DFT (PBEsol) predicts that Li2ScGaS4 in I-4 has a heat of formation of -1.31 eV per atom.
DFT (r2SCAN) gives InAl₃N₂Sb₂ in #160 a heat of formation of -0.14 eV per atom.
vdW-DF2 gives intermetallic TaRu in #59 (same cell size and shape as MoRu) a D(E) averaged from about 0.2 eV below to about 0.2 eV above E_F of 1.156 states/eV per atom and a ⟨v_F⟩ of 3.900 10⁵ m/s.
hybrid DFT (HSE06) gives intermetallic Y₅Co₄Cu in #123 a volume of 20.8 Å^3/atom.